SG4 run on HfZr4C5 [I4/mmm, tetragonal], (110)-oriented surface, 7.0 Å thick layer finished: vacuum work function = 3.71 eV
r²SCAN+SOC run on Ti3Ru [P4/mmm], (110) surface, 8.6 Å film finished: vacuum work function = 4.13 eV